Calculated properties

At the r²SCAN+rVV10 and r²SCAN level, RbAs (P212121) shows an elastic stiffness constant C11 of 38.3 GPa, an elastic stiffness constant C12 of 11.1 GPa, an elastic stiffness constant C13 of 12.2 GPa, an elastic stiffness constant C22 of 29.3 GPa, an elastic stiffness constant C23 of 11.5 GPa and an elastic stiffness constant C33 of 29.6 GPa.
According to r²SCAN, Pd2As (P-62m) has a ΔEf of -0.4 eV atom⁻¹.
At the r²SCAN level, θ-NTa shows an axial thermal expansivity (1/a)(da/dT) at 300 K of 4.2 ppm/°C, a thermal expansion coefficient along the b axis at 300 K of 4.2 ppm/°C and a lattice thermal expansion coefficient (1/c)(dc/dT) at 300 K of 4.3 ppm/°C. Experimentally, NTa (phase not stated) has a linear thermal expansion coefficient of 3.6 10⁻⁶/K (300 to 973 K).
At the r²SCAN level, orthorhombic Ca₃Ga₄O₉ (No. 35) shows an elastic stiffness constant C44 of 38.8 GPa, an elastic stiffness constant C55 of 31.6 GPa and an elastic stiffness constant C66 of 41.9 GPa.
At the r²SCAN + spin-orbit coupling level, electron carriers in monoclinic BNa₃S₃ (No. 15) shows a thermoelectric power at 900 K and a carrier density of 1e+18 cm⁻³ of -773 uV/K, a thermoelectric power at 900 K and a carrier density of 1e+19 cm⁻³ of -574 uV/K, a thermoelectric power at 900 K and a carrier density of 1e+20 cm⁻³ of -376 uV/K and a thermoelectric power at 900 K and a carrier density of 1e+21 cm⁻³ of -179 uV/K.
At the r²SCAN level, AlVO4 (I-4) shows a max. phonon frequency of 1076 cm^-1, a highest zone-center longitudinal optical phonon frequency of 1075 cm^-1, a ⟨ωph⟩ of 448 cm^-1, a Debye temperature from the mean phonon frequency of 860 K, a width of the widest forbidden frequency range between phonon bands of 314 cm^-1 and an E_ZPE of 83.4 meV per atom.
According to r²SCAN, rhombohedral Ag₆Au₁₂Sb (No. 148) has a ΔEf of 0.0 eV atom⁻¹.
At the r²SCAN and HSE06 level, rhombohedral F₆IrPd (No. 148) shows a high-frequency dielectric constant ε∞ of 3.33, a phonon contribution to the static permittivity of 2.00, a refractive index (RI) of 1.83, an optical birefringence of 0.077, a sub-bandgap reflectance of 0.085 and an αe of 11.0 Å³ per formula unit.
At the r²SCAN level, trigonal Ca₂MgO₃ (No. 164) (at 600 K) shows a phonon frequency below which 50% of the heat is carried for a grain size of 100 nm of 178 cm^-1 and a phonon frequency below which 90% of the heat is carried for a grain size of 100 nm of 362 cm^-1.
At the PBEsol + spin-orbit coupling level, ScPt5Si (P4/mmm) shows a resistivity at 300 K with current parallel to a of 12 uOhm cm and a c-axis resistivity at 300 K of 22 uOhm cm.
According to r²SCAN, pyrochlore Ho₂O₇Ti₂ has a max. phonon frequency of 820 cm^-1, a ⟨ωph⟩ of 341 cm^-1, a Debye temperature from the mean phonon frequency of 653 K, a width of the widest forbidden frequency range between phonon bands of 92 cm^-1, an E_ZPE of 63.3 meV per atom and a cv at 298 K of 0.397 kJ/(kg K).
According to r²SCAN and r²SCAN+rVV10, cubic ordered Mg₀.₇₅Hg₀.₂₅Te (No. 215) has a static dielectric constant κ of 10.